Simulation summary

DFT (PBEsol) predicts that TiVSn2O8 in #71 (remark: doubtful: the cell and its end members may not have kept one structure) has a ΔE_mix vs. Cmmm VSnO4 and Cmmm TiSnO4 of 5.965 meV per atom.